Simulation summary

| formula | symmetry | case | theory | remark | result | experimental value |
|---|---|---|---|---|---|---|
| δ3-molybdenum mononitride | - | Bi incorporated on the Mo sublattice (site 2 of 2), 1/16 substitution | revPBE | doubtful: it includes the strain energy of another functional's geometry | substitution energy E_sub 6.68 eV | - |
| ordered Sn₀.₅Ge₀.₅S₀.₅Se₀.₅ | Pm | In incorporated on the Ge sublattice (next to 3 S), 1/8 substitution | PET-MAD-S 1.6 (machine-learned potential) | doubtful: it includes the strain energy of another functional's geometry | substitution energy E_sub -0.52 eV | - |
| Hf₃S₃Te₂Se | P31m | - | PBE+D3(BJ) | doubtful | mean density of states in a window of roughly ±0.2 eV centred on EF 0.098 states/eV per atom | - |
| silver(I) nitrate | R3c | neutral Ag vacancy defect, 40-site supercell | DFT (PBE) | - | avg. 1NN radial relaxation around the defect (+ outward, − inward) 0.118 Å; greatest distance moved by any host atom 0.259 Å | - |
| B₁₂AsP | R3m | - | DFT-LDA | - | mean atomic volume 8.7 Å³ per atom | - |
| TiNbCN | R3m | (11-20) surface, 7.7 Å film | vdW-DF-C09 | - | work function Φ 3.50 eV | - |
| Ga₂BP₃ | Cc | Se incorporated on the P sublattice (site 2 of 3), 1/18 substitution | DFT-LDA | - | cell length a 6.212 Å; b 10.93 Å; lattice parameter c 6.130 Å; ⟨dNN⟩ at the dopant site 2.117 Å; relative change in volume per atom 0.687 % | - |
| caesium bifluoride | I4/mcm | - | DFT-LDA | - | mean atomic volume 16.5 Å³ per atom | - |
| ordered Ge₀.₂₅Si₀.₇₅O₂ | C2/m | - | DFT-LDA | - | theoretical largest spacing between adjacent energy levels near the Fermi level 4.124 eV; theoretical energy separation between the highest filled and lowest empty states 4.124 eV | - |
| InGaAlBSb4 | Cm | (010) surface, 8.5 Å film | DFT-LDA | doubtful: it includes the strain energy of another functional's geometry | surface energy γ 0.44 J m-2 | - |
| Ni₉Fe₂Mn(0001) surface | P3̄m1 | 18.2 Å thick | DFT (PBEsol) | - | net magnetization 1.19 μB/atom | - |
| BiSb3Se2Te4 | Pm | sheet, 1 layer | PBE+D3(BJ) | - | cleaving energy 0.44 J m-2 | - |
| AlInMgO₄(112̄0) surface | R3m | 8.2 Å thick | DFT (PBE) | - | IP 5.61 eV | - |
| SnHfSi₂O₈ | Cmm2 | neutral O vacancy defect (site 3 of 4), 24-atom cell, chemical potentials of the pure elements | DFT (PBE) | - | formation enthalpy 4.30 eV | - |
| CdI2-type magnesium diiodide | P3̄m1 | freestanding sheet, 3-layer | r2SCAN+D3(BJ) | - | IP 6.72 eV | - |
| ordered W₀.₅Mo₀.₅ | Pmmm | - | DFT (PBEsol) | - | mean density of states in a window of roughly ±0.4 eV centred on EF 0.542 states/eV per atom | - |
| HgLa | P4/mmm | (001) biaxial strain, ε∥ = +3% | DFT (r2SCAN) | - | mean density of states in a window of roughly ±0.4 eV centred on EF 1.106 states/eV per atom | - |
| chalcopyrite AGS(110) surface | I4̄2d | 6.0 Å thick | PET-OMAD-S+D3(BJ) (machine-learned potential) | - | surface energy γ 0.70 J m-2 | - |
| ordered Hf₀.₂₅Zr₀.₂₅Ti₀.₅O₂ | Amm2 | - | hybrid DFT (HSE06) | - | theoretical band gap 3.95 eV | - |
| B₂Nb₂SO₇ | Cm | - | MACE-MPA-0 (machine-learned potential) | - | G_VRH 63.22 GPa; E_Hill 162.7 GPa; highest zone-center phonon frequency of the computed cell 984.8 cm⁻¹; mixing enthalpy with respect to I41/amd BNbO₄ and I41/amd BNbS₄ 144.1 meV per atom; Poisson's ratio (Voigt–Reuss–Hill average) 0.287; polycrystalline longitudinal elastic wave velocity vl 6.876 km/s | - |
| PtPdGeSi | Pmc21 | (010) surface, 18.5 Å film | DFT (PBE) | - | surface energy γ 1.63 J m-2 | - |
| 4H-carborundum(101̄0) surface | - | slab thickness 5.4 Å, H-passivated | revPBE+D3(BJ) | - | electron affinity χ 1.82 eV | - |
| ordered W₀.₂₅Mo₀.₇₅Te₂ | P6̄m2 | neutral Te vacancy defect (site 4 of 4), 36-atom cell, chemical potentials of the pure elements | DFT (PBE) | doubtful: it includes the strain energy of another functional's geometry | formation enthalpy 1.83 eV | - |
| AlWN₂(112̄0) surface | P3m1 | 8.9 Å thick | DFT (r2SCAN) | doubtful: it includes the strain energy of another functional's geometry | surface energy γ 1.34 J m-2 | - |
| hcp palladium(101̄0) surface | - | 19.2 Å thick | BLYP | doubtful | surface energy γ 0.88 J m-2 | Pd (fcc, Fm-3m): mean surface energy 2.1 J/m² |
| ordered InP₀.₂₅As₀.₂₅Sb₀.₅ | I4̄ | Sn incorporated on the Sb sublattice (site 1 of 2), 1/8 substitution | DFT (PBE) | - | theoretical energy separation between the highest filled and lowest empty states 0.000 eV | - |
| CoRuSi₂(001) surface | P2₁ | 13.7 Å thick | DFT (PBEsol) | - | net magnetization 0.06 μB/atom | - |
| hcp Zn | P63/mmc | (10-10) surface, 9.1 Å film | DFT (PBE) | - | work function Φ 4.29 eV | Zn (hcp, P63/mmc): work function 4.3 eV |
| InAgK₂Cl₆ | Fm3̄m | - | DFT (PBEsol) | - | mean atomic volume 27.0 Å³ per atom | - |
| copper(II) oxide(101) surface | P4₂/mmc | 7.6 Å thick | DFT (PBEsol) | - | surface energy γ 0.76 J m-2 | - |
| Sn3Ge5 | P3m1 | neutral Sn vacancy (next to 4 Sn), 32-atom cell, Sn-rich | PET-MAD-S 1.6 (machine-learned potential) | - | formation enthalpy 0.73 eV | - |
| SnGe2N4 | Cc | Fe substituting for Ge (site 2 of 2), 12.5% Fe | mBJ | - | total spin magnetic moment of the cell 4 Bohr magnetons; largest on-site spin moment 3.827 Bohr magnetons | - |